Calculations on rock-salt cadmium selenide (+3.6% [111] uniaxial strain) with SCAN (remark: doubtful) yield an electronic DOS in a window of about ±0.2 eV centered on the Fermi energy of 0.091 states/eV per atom.
With r2SCAN+rVV10, we obtain for HfSeTe (space group P3̄m1) (in the MoSeTe lattice) a calculated Eg of 0.0 eV.
Calculations on CFTSe (space group Fmm2) (biaxially strained by -2.4% in the (100) plane, cell otherwise fixed) with MACE-MPA-0 (machine-learned potential) yield an E(ε) − E(0) of 11.27 meV per atom and a mean in-plane stress (negative in compression) of -3.365 GPa.
Calculations on ordered Si₀.₂₅Ge₀.₇₅O₂ (space group C2) with PBEsol yield a mh* (harmonic average over directions) of 2.728 m₀.
As measured, unstrained ZnSe (phase not stated) has a band gap of 2.7 eV (300 K, direct; zincblende and wurtzite not distinguished). With PBE0@PBE, we obtain for ZnSe (space group F-43m) (on the lattice of ZnS) a calculated Eg of 3.9 eV.
Calculations on PtPdSi2 (space group Pmn21) (+1.6% biaxial strain in the (001) plane) with LDA yield a maximum first-shell bond length around platinum of 2.904 Å and a strain perpendicular to the (001) plane of -1.560 %.
With MACE-MPA-0 (machine-learned potential), we obtain for B20 CoSi (space group P213) (+2.4% biaxial strain in the (001) plane) an E(ε) − E(0) of 16.07 meV per atom and a mean in-plane stress (negative in compression) of 9.471 GPa.
With MACE-MPA-0 (machine-learned potential), we obtain for In2BP3 (space group P3m1) a GH of 19.38 GPa, a Hill-averaged Young's modulus of 53.27 GPa, a C11 of 86.41 GPa, a C12 of 61.33 GPa, a C13 of 50.33 GPa and a C33 of 151.9 GPa.